Nb4VRu (P4/mmm) by SevenNet-0 (machine-learned potential) → formation enthalpy -0.05 eV/atom
AuRbCsI (F-43m) by OFR2 → directionally averaged hole effective mass (harmonic mean) 0.964 m₀
Ni5TiSb (P4/mmm) by PET-OMat-S (machine-learned potential) → elastic constant C44 77.63 GPa, Hill-averaged Poisson ratio 0.312, aggregate compressional wave velocity V_P 5.435 km s⁻¹, S-wave velocity of the polycrystalline material 2.844 km s⁻¹, θ_D from elastic constants 397.9 K
MoCs2O2S2 (C2/c), -1.2% (001) biaxial strain by r2SCAN meta-GGA → low-frequency dielectric constant 6.0